HSE06 run on monoclinic Mg2Zn4S2TeSe3 [C2] (remark: doubtful: it includes the strain energy of another functional's geometry) finished: mixing enthalpy with respect to Imm2 MgZn2SSe2 and Imm2 MgZn2STe2 = 0.467 meV atom⁻¹